DFT results

With r2SCAN+rVV10, we obtain for SiMe2Cl2 adsorbed on bare Rh(111) (coverage 1.01 per nm², reacted: split into SiC2H6Cl (on Rh) and Cl (on Rh), 1 Si-Cl bond opened) (remark: this method missed its lab check; other products may be lower) a reactive chemisorption energy, gas-phase reference (negative = exothermic) of -2.33 eV. With optB88-vdW//rev-vdW-DF2, we obtain for the decomposition of surface-bound Mo(C2H5)F4 to surface-bound Mo(C2H4)F4 and hydrogen adatom on Mo(110) (remark: this method puts whole depositions too far uphill) a ΔrE for separately adsorbed species of -0.73 eV. Calculations on the dissociation step Al(CH3CH(CH3)O)I2_ads → Al(CH3CH(CH3)O)I_ads + I_ads at the Al-terminated (110) facet of Al3Ti with rev-vdW-DF2 yield an Al–I distance in the transition state, breaking bond of 3.27 angstrom, a magnitude of the imaginary frequency at the transition state in the rigid-slab approximation of 24 cm^-1, a q_ads(TS), net Bader charge of -1.27 e and a ΔZPE‡ (forward) of -0.01 eV. With LAK on r2SCAN geometries, we obtain for an In atom (neighbours O at 2.04, 2.12, 2.16, 2.19 and 2.20 Å; nearest metal Zn at 3.03 Å; 3.57 Å from the defect) at an O vacancy holding two H (charge +1; as two H on metals; the missing O was bonded to 2 In and 2 Zn; nearest metals Zn at 1.9 Å, In at 2.1 Å, In at 2.3 Å, Zn at 3.0 Å and Zn at 3.4 Å) in a-InZnO (In:Zn = 1:2) (remark: a learned potential made the glass; the isotropic part lacks core polarization; this form is never the stable one in HSE06) an a_iso(¹¹⁵In) of -41.9 MHz, a principal hyperfine parameter Aii of ¹¹⁵In (smallest in magnitude) of -41.4 MHz, an intermediate-magnitude principal value of the ¹¹⁵In hyperfine tensor of -41.9 MHz and an A_max(¹¹⁵In) (hyperfine principal value of largest magnitude) of -42.3 MHz. With DD-r2SCAN, we obtain for Hf_{i} in Si-I (total magnetic moment 2 μB for q = +2 and 3 μB for q = +1) (remark: the spin is unsure) a configuration-coordinate difference ΔQ between the q = +2 and q = +1 equilibrium geometries of 0.97 amu^½ Å and a ΔR_max between charge states +2 and +1 of 0.06 angstrom. Calculations on the Sn_{Si}-Mg_{Si} complex in alpha-quartz SiO2 (total magnetic moment 1 μB for q = +1 and 0 μB for q = 0) with r²SCAN (remark: it has rearranged away from the named sites; the same atoms are lower as another defect; such values missed their lab check) yield an accepting-mode phonon energy ħΩ for charge state +1, along the +1/0 configuration coordinate of 25 meV, a relaxation energy in charge state 0, from the equilibrium geometry of charge state +1 of 1.76 eV, a Huang–Rhys factor in charge state 0, starting from the geometry of charge state +1 of 44, an accepting-mode phonon energy ħΩ for charge state 0, along the +1/0 configuration coordinate of 34 meV and an emission linewidth at 0 K for electron capture by the +1 charge state of 0.59 eV. Calculations on SrHfO3 perovskite (2 Al_Hf + 1 O vacancy per 8 f.u.) (lowest arrangement found, stress-free, space group Amm2) with DD-PBE0 on r2SCAN+rVV10 geometries (remark: not checked against measurements) yield a calculated electronic band gap of 5.51 eV. With ωB97M(2)//PBE0-D3(BJ), we obtain for the gas-phase reaction ZnF2 + H2O → ZnF(OH) + HF (remark: not checked against measurements) a 298 K reaction enthalpy of 22.5 kJ/mol. With B2GP-PLYP-D3(BJ)//ωB97X-D3(BJ), we obtain for the gas-phase dissociative electron attachment e⁻ + Mo(dmae) → Mo + dmae⁻ (dmae: 2-dimethylaminoethoxo) (remark: not checked against measurements) a thermochemical threshold at 0 K of 1.72 eV. Calculations on a N3≡Ga• dangling bond near the Si3N4/GaN polar-face interfaces (0.6 Å into the GaN from interface 1, the Ga face, (0001), of GaN against Si3N4, total charge 0, reaction: Ga-H → bare Ga + H on a nearby anion) with HISS (remark: one path at one site in one model; a route with other bond changes is lower; not checked against measurements) yield a forward reaction barrier of 2.93 eV and an activation energy of the reverse reaction of 1.44 eV. With r2SCAN-D4//ωB97X-D3(BJ), we obtain for the gas-phase dissociation CuCl(CO) → Cu(CO) + Cl (remark: not checked against measurements) a bond dissociation energy (BDE) at 0 K of 5.08 eV. Calculations on lone copper adatom on suspended monolayer 1H-WS2 with one W and three of its coordinating S atoms missing, cut from the upper surface (relaxed adsorption geometry, approach from above, periodic sheet of 77 atoms) with r2SCAN+rVV10 yield an E_HOMO − E_vac (atom side) of -5.65 eV and an E_LUMO − E_vac (atom side) of -5.34 eV. With transition-state theory on rev-vdW-DF2//r2SCAN+rVV10, we obtain for the reaction O-H* + CoCp2 → O-Co(C5H5)* + CpH (CoCp2 = bis(cyclopentadienyl)cobalt) on TiN(111) + 1 ML O (next-layer N sites) + 1/3 ML H (on O) (0.93 nm² slab cell, gas phase at 10 Pa) (remark: this method missed its lab check on sticking probabilities; from a constrained structure, not a true saddle; with estimated vibrations) an activation energy for reaction out of the adsorbed state from the Arrhenius equation at 250 °C of 1.18 eV, a common logarithm of the forward reaction rate coefficient (per second, from the adsorbed state) at 250 °C of 2.2 and a log10 of the reactive uptake coefficient at 250 °C of -8.1. With B2GP-PLYP-D3(BJ)//ωB97X-D3(BJ), we obtain for the gas-phase dissociative electron attachment e⁻ + Ta(NtBu)F → TaF + NtBu⁻ (remark: not checked against measurements; spin-contaminated) a thermochemical threshold at 0 K of 5.99 eV. Calculations on the gas-phase dissociative electron attachment e⁻ + SbH2(OiPr) → SbH(OiPr) + H⁻ with ωB97M-V//ωB97X-D3(BJ) (remark: not checked against measurements) yield a thermochemical threshold at 0 K of 1.93 eV. Calculations on Ti on Si's site next to a vacancy of Si in 4H-SiC (space group P63mc) (4H polytype, charge -3, spin 1/2, on the hexagonal site of Si and the quasi-cubic site of Si, about C1 symmetry, nucleus: C with 3 Si at 1.80 to 1.82 Å, 3.37 Å from the atom with the most spin) with r2SCAN on HSE06 geometries (remark: rough, as it's sensitive to the k-mesh; in a test radical the isotropic part was over 25% off the all-electron value) yield an A_iso(¹³C) of 20.0 MHz and a b(¹³C) (where A∥ = a + 2b) of 7.00 MHz. With HSE06 on r2SCAN geometries, we obtain for an O atom (bonded to 3 Ga at 1.80 to 1.88 Å) in Ga2O3 in the amorphous phase (defect-free, melt-quenched sample 1) (remark: such values missed their lab check; a learned potential made the glass) a ¹⁷O quadrupole coupling C_Q (eQV_zz/h) of 5.63 MHz. With r²SCAN, we obtain for a Zn atom (bonded to 4 O at 1.96 to 2.05 Å) in amorphous indium gallium zinc oxide with an atomic ratio of In:Ga:Zn = 5:1:6 (defect-free, melt-quenched sample 3) (remark: such values missed their lab check; a learned potential made the glass) a C_Q(⁶⁷Zn) of 12.9 MHz and a quadrupolar asymmetry of 0.55. With B2GP-PLYP-D3(BJ)//ωB97X-D3(BJ), we obtain for O⁻ formation via the gas-phase ion-pair process ReO + e → O⁻ + Re⁺ + e (remark: not checked against measurements; a ground state's spin is unsure; lacks the spin-orbit correction) a thermochemical threshold at 0 K of 11.51 eV. With r²SCAN, we obtain for an ordered alloy with Si on 1 of 8 Ga sites in gallium arsenide GaAs (space group F-43m) (electrically neutral F-43m cell of Ga7SiAs8, tensile test along [111], fully relaxed apart from the imposed strain) a true axial stress σt under 15% tensile strain of 11.5 GPa, a true axial stress σt under 17.5% tensile strain of 11.8 GPa, a true axial stress σt under 18.8% tensile strain of 11.7 GPa and a true axial stress σt under 20% tensile strain of 10.7 GPa. With LAK on r2SCAN geometries, we obtain for an O atom (bonded to 1 In and 3 Zn; 3.38 Å from the defect) at an O vacancy (charge 0; the missing O was bonded to 3 In and 1 Zn; nearest metals In at 2.0 Å, In at 2.0 Å, In at 2.7 Å, Zn at 2.7 Å and Zn at 2.9 Å) in a-InZnO (In:Zn = 1:3) (remark: such values missed their lab check; a learned potential made the glass; it may ionize in a larger cell; the sign means little, as η is near 1) a ¹⁷O quadrupole coupling C_Q (eQV_zz/h) of -2.72 MHz. With scalar-relativistic PBE0, we obtain for the isolated neutral Co–Hg diatomic system (lowest-energy state found, zero impact parameter, as a function of c.m. collision energy) (remark: not checked against measurements) a r_min(E = 1 eV) of 2.112 angstrom, a r_min(E = 3 eV) of 1.925 angstrom, a r_min(E = 10 eV) of 1.675 angstrom, a r_min(E = 30 eV) of 1.419 angstrom, a r_min(E = 100 eV) of 1.129 angstrom and a r_min(E = 300 eV) of 0.883 angstrom. Calculations on the gas-phase reaction Si3H8 → SiH2(SiH3) + SiH3 with a collision-limit estimate on CCSD(T)//PBE0-D3(BJ) (remark: not checked against measurements) yield an upper bound on log10(k∞/s⁻¹) at 200 °C of -15.6, an upper bound on log10(k∞/s⁻¹) at 300 °C of -9.6 and an upper bound on log10(k∞/s⁻¹) at 400 °C of -5.4. Calculations on lone scandium atom on a free-standing one-layer 1H-WSe2 membrane with one missing Se atom in the top face with HSE06+rVV10 on r2SCAN+rVV10 geometries (remark: not checked against measurements) yield a top-to-bottom penetration barrier (Eb) from the as-landed adsorbed state of 4.25 eV and a permeation barrier through the sheet from the lower side, relative to the adsorption site where the atom lands of 1.33 eV.